First-principles data

## B35 SnCo
r2SCAN meta-GGA results
atomic volume: 17 Å³/atom

## IrY2Br2 in P63/mmc, #194
vdW-DF3-opt2 results
net magnetization: 0.0 μB/atom